First-principles data

pristine bixbyite In2O3(111) surface, reaction InCl3(NMe3)* + 3 H* (on O) → In vacancy holding 3 H + InCl3(NMe3)(g) at a top In atom (originally bonded to 5 O), surface unit cell of 1.78 nm² by rev-vdW-DF2//r2SCAN+rVV10 (remark: not checked against measurements; a state may be metastable; the last uptake includes an O atom's return to its site) → desorption energy of the etch product 2.12 eV
gas-phase protolysis Ir(acac)(cod) + HCl → Ir(cod)Cl + Hacac, Hacac: acetylacetone (enol), acac: acetylacetonate, cod: 1,5-cyclooctadiene by r2SCAN-D4//ωB97X-D3(BJ) (remark: the same calculation in ωB97M-V missed its lab check on transition metals' reaction enthalpies) → reaction enthalpy at 298 K 65.3 kJ/mol
an isolated pair of neutral Mn and Hf atoms, lowest electronic state found, relative to the separate atoms by scalar-relativistic MP2 (remark: not checked against measurements; lacks spin-orbit coupling, which matters here; less sure, as one determinant describes the pair poorly) → interaction energy (1.8 Å apart) 0.280 eV
gaseous MoOClBr, name: bromochlorooxomolybdenum by ωB97M-V//ωB97X-D3(BJ) → Mo 4d share of the orbital emptied by vertical ionization 62 %, Br 4p share of the orbital emptied by vertical ionization 21 %, Cl 3p share of the orbital emptied by vertical ionization 15 %, root-mean-square radius of the orbital emptied by vertical ionization 1.7 Å
FE PbTiO3 (tetragonal, P4mm, (001) orientation) contacted on both sides by TiN(001) electrodes shorted together, 17 cation planes thick, ending in PbO, rock-salt TiN strained to fit the film, abrupt single-domain model, at the interface that the polarization points toward by r2SCAN+rVV10 (remark: not checked against measurements; the electrode is strained by up to 8.1%) → areal density of contacts from the film's Pb to the electrode's Ti 6.6 per nm², shortest length of contacts from the film's Pb to the electrode's Ti 2.96 Å, mean length of contacts from the film's Pb to the electrode's Ti 2.96 Å
Ru (P63/mmc), off-center O on Ru's site by RPBE + defect scattering theory (remark: another form has nearly the same energy) → residual resistivity in the dilute limit (averaged over directions) 7.73 μΩ cm per at.%
the gas-phase dissociative ionization e⁻ + CH3CF=CH2 → CH2=CF⁺ + CH3 + 2 e⁻, parent molecule: 2-fluoropropene by ωB97M-V//ωB97X-D3(BJ) → thermochemical threshold energy at 0 K 13.22 eV
diamond cubic Si (Fd-3m), Cr on Si's site, with the pure elements as reservoirs by r2SCAN with HSE06 band edges (remark: not checked against measurements) → formation energy with Fermi level in mid gap 2.38 eV, most stable charge with Fermi level in mid gap 0.00 e
gaseous Cu(acac), name: (acetylacetonato)copper by ωB97X-D3(BJ) → Cu-O distance (center to ligand) 1.914 Å, O-Cu-O angle 112 degrees
Sb substituting for Si at the Σ3 (112)[1-10] symmetric tilt grain boundary in fluorite CoSi2, substituting for Si 1.0 Å from the boundary plane, one solute atom per 1.04 nm² by r²SCAN (remark: not checked against measurements) → segregation energy from a substitutional site in bulk CoSi2 (negative if bound) -0.35 eV
low-density a-InGaZnO4 (ρ = 4.75 g/cm³), Zn atom (bonded to 4 O; 2.13 Å from the defect) at an O vacancy holding one H (charge -1; as H on metal; the missing O was bonded to 1 Ga and 3 Zn; nearest metals Ga at 1.7 Å, Zn at 1.8 Å, Zn at 2.1 Å, Ga at 3.7 Å and In at 3.7 Å) by r²SCAN (remark: such values missed their lab check; a learned potential made the glass; it may ionize in a larger cell; metals trap two of the electrons, and in HSE06 such forms are almost never as stable as charge +1) → quadrupole coupling C_Q of ⁶⁷Zn 23.1 MHz, field-gradient asymmetry η 0.42
H⁻ + PHF dissociation channel of isolated PH2F⁻ by ωB97M-V//ωB97X-D3(BJ) (remark: not checked against measurements; the ion is at best metastable) → dissociation energy at 0 K 2.10 eV
clean RuAl(110), surface Ru atom (bonded to 6 Al and 4 Ru, and to C of the adsorbate; 0.1 Å above the adsorbate-free surface's top heavy atom) beside intact adsorbed CF3, adsorbed at a surface density of 1.00 × 10¹⁴ per cm² by r2SCAN+rVV10 (remark: at best metastable, as a reacted form is lower) → shortest bond length Ru-Al 2.59 Å, longest bond length Ru-Al 2.73 Å, shortest bond length Ru-Ru 2.91 Å, longest bond length Ru-Ru 3.04 Å, bond length Ru-C (to the adsorbate) 2.08 Å
amorphous SiO2 between Mo(110) electrodes with 1.8 more O per nm², O atom (bonded to 2 Si at 1.64 to 1.70 Å with an angle of 102°; 3.6 Å from the defect's centre; 3.2 Å into the amorphous SiO2 from the electrode's outer plane) at Cl on O's site (2.0 Å into the amorphous SiO2 from the electrode's outer plane) in a stack by PBEsol ΔSCF on r2SCAN geometries (remark: atoms' shifts narrowly missed their lab check; one small model of the interface; the stack has a lower, rebuilt form; includes a wider rearrangement of the stack; atoms move off their sites; a final state screened by an electron from the metal, up to 1 eV under the poorly screened one; the shift's zero is unsure by a few tenths of an eV) → core-level O 1s binding-energy shift (relative to the mean line 3 to 5.5 Å from the metal in the amorphous SiO2 without the defect) -1.33 eV, initial-state part of the O 1s shift (relative to the mean line 3 to 5.5 Å from the metal in the amorphous SiO2 without the defect) -0.14 eV, final-state (screening) part of the O 1s shift (relative to the mean line 3 to 5.5 Å from the metal in the amorphous SiO2 without the defect) -1.19 eV
aqueous equilibrium [Ag(CN)(H2O)2] + CN⁻ ⇌ [Ag(CN)2]⁻ + 2 H2O, ligand, in any protonation state: cyanide by ωB97M-V/SMD//B3LYP-D4 with no outer waters (remark: this method missed its lab check; the method's mean absolute error on like measurements is 8.1 log units) → log10 of the binding constant at 25 °C 15.9, standard Gibbs energy of reaction at 25 °C -90.9 kJ/mol
clean Mo(110), ordered monolayer of the alkyne C14H26 (R-C≡CH → RCC* + ½ H2, R = dodecyl), Γ = 3.58 molecules nm⁻², 1/cell by rev-vdW-DF2 (remark: this kind of calculation missed its lab check) → monolayer thickness (from the uncoated surface's top atom to the molecules', not counting H) 12.0 Å
wurtzite GaN (P63mc), Na on Ga's site, charge -1, spin 1/2, about Cs symmetry, nucleus: N with 3 Ga at 1.94 to 1.95 Å and 1 Na at 2.26 Å, with the most spin by HSE → net p spin on the atom (in its PAW sphere) 0.519 electrons
solid In(C6H14PSe2)3 (C6H14PSe2 has SMILES CC(C)P(=[Se])([Se-])C(C)C), molecular crystal, SG P21/c, 4 f.u./primitive cell, hypothetical packing modeled on the Ga analog by rev-vdW-DF2 → mean In-Se bond length 2.665 Å, shortest intermolecular C-H contact 2.64 Å, shortest intermolecular H-H contact 2.20 Å, shortest intermolecular Se-H contact 2.93 Å, shortest intermolecular In-C contact 4.37 Å
gaseous [Nb(OEt)5]2 by PBE0-D3(BJ) → shortest Nb-O distance (centre to ligand) 1.892 Å, longest Nb-O distance (centre to ligand) 2.162 Å, intrinsic atomic orbital charge on the central Nb 1.79 e, Bader charge on the central Nb 2.91 e, distance between the two central atoms 3.470 Å
the gas-phase dissociative electron attachment e⁻ + AlCl(NMe3) → AlCl⁻ + NMe3 by ωB97M-V//ωB97X-D3(BJ) (remark: not checked against measurements) → thermochemical threshold energy at 0 K 0.58 eV
AlHCl(a) → AlH(a) + Cl(a) on the Al-terminated (110) face of Al3Ta by harmonic transition-state theory on rev-vdW-DF2 (remark: this method missed its lab check on barriers; no saddle was found on the path) → log10 of the forward rate constant in s⁻¹ (200 °C) 8.5, log10 of the forward rate constant in s⁻¹ (300 °C) 9.4, log10 of the forward rate constant in s⁻¹ (400 °C) 10.0
(In, Ta) co-doped SrTiO3 perovskite (1 In and 1 Ta on Ti sites per 4 f.u.), most stable configuration found, fully relaxed, P1 symmetry, pseudocubic a ≤ b ≤ c by GGA-PBEsol (remark: the same calculation in r2SCAN+rVV10 missed its lab check; the cell is polar, so this may be a frozen ferroelectric's response; omits the quantum motion that keeps real SrTiO3 non-polar) → soft-mode frequency along a 115 cm-1, soft-mode frequency along b 36 cm-1, soft-mode frequency along c 85 cm-1, soft-mode share of the ionic permittivity along a 0.11, soft-mode share of the ionic permittivity along b 0.20, soft-mode share of the ionic permittivity along c 0.13
unsupported 5-cation-layer Hf0.5Zr0.5O2 (011) slab cleaved from the monoclinic P21/c phase, bare, with alternating planes of hafnium and zirconium by one-shot HSE06 on r2SCAN+rVV10 orbitals and geometries (remark: not checked against measurements; the k-mesh can miss a band edge) → electron affinity (from the bulk band edge, face with the higher vacuum level) 2.03 eV, electron affinity (from the bulk band edge, face with the lower vacuum level) 1.64 eV
Ir (Fm-3m, No. 225), exchange of a solute Pd atom with a neighboring Ir vacancy, hop length 2.72 Å, hop vector (0, 0.5, 0.5) in units of the lattice vectors a, b, c by PBEsol + a wind-force scattering model (remark: the same calculation in r2SCAN missed its lab check; the calculated sign isn't robust; its sign is often wrong in transition metals) → electron-wind coefficient K, the wind's effective charge times the resistivity (negative if pushed along the electron flow) (current along the jump) -8 μΩ cm
solution-phase equilibrium C2H8O7P2 + [TiO(H2O)5]²⁺ ⇌ [Ti(C2H7O7P2)(OH)(H2O)3]²⁺ + 2 H2O (solvent: water), ligand, in any protonation state: 1-hydroxyethane-1,1-diphosphonate by ωB97M-V/C-PCM//B3LYP-D4 with no outer waters (remark: not checked against measurements, and ωB97M-V/SMD's mean absolute error on binding constants is 8.1 log units) → log10 of the equilibrium constant at 25 °C 5.8
gas-phase ion-pair formation e⁻ + PH(tBu) → P(tBu)⁺ (rearranged) + H⁻ + e⁻ by PBE0-D3(BJ)//ωB97X-D3(BJ) (remark: not checked against measurements) → thermochemical threshold energy at 0 K 9.64 eV
amorphous In-Ga-Zn oxide (In:Ga:Zn = 3:1:2), Zn atom (bonded to 4 O at 1.92 to 2.05 Å), defect-free, quenched sample 3 by r²SCAN (remark: such values missed their lab check; a learned potential made the glass) → quadrupole coupling C_Q of ⁶⁷Zn 10.8 MHz, field-gradient asymmetry η 0.57
Si2N2O (Cmc21), interstitial H, net spin 0 μB at charge +1 and 1 μB at charge 0 by r²SCAN (remark: a lower electronic state was found; one charge is never the lowest (negative U); one vibration describes it poorly; from an extrapolated curve; such values missed their lab check) → Huang Rhys factor (charge 0, from the geometry of charge +1) 48
Pd2Si (P-62m, No. 189), self-supporting film (orientation (0001), thickness 0.9 nm), [1-100] transport at 300 K, slab of 5 atomic layers, each face cut at a mixed Pd–Si layer 1.75 Å above the next such layer by PBEsol on rescaled r2SCAN geometries (remark: not checked against measurements) → ballistic conductance per width 3.78 G₀/nm, ballistic conductance per cross-sectional area 0.329 ×10¹⁵ S/m², ratio to the bulk's ballistic conductance per area 0.953, ratio to the bulk's conductivity (at the same constant relaxation time) 0.912
Ir on W's site in amorphous W2N, mean over sites by r²SCAN (remark: not checked against measurements; a learned potential made the glass; some hops differ from the host atom's; some hops end in hardly any well; sites were chosen for an easy hop of the host's atom) → activation energy of the vacancy hop relative to W's own (barrier difference less binding) -0.01 eV
vacancy on the O sublattice at the 180° ferroelectric domain wall on (100) in polar orthorhombic (Pca2₁) Hf0.5Zr0.5O2, unchanged tetragonal pattern, no offset of the polar layers, alternating (001) cation layers, defect of charge 0 at (0.25, 0.25, 0.25) in the nonpolar parent's unit cell, 4-coordinated O site, one defect per 51 Å² of domain wall by HSE06 on r2SCAN+rVV10 geometries (remark: not checked against measurements; the fixed cell favours places midway through a step) → binding energy to the wall (positive if they attract) 0.005 eV
monoclinic HfO2 (P21/c), Mg on Hf's site next to N on O's site, in its lowest form at each charge by HSE (remark: a charge isn't stable at this strain; not checked against measurements) → change in formation energy at -2% biaxial strain in the (001) plane (charge +1, Fermi level at the valence band top) 190 meV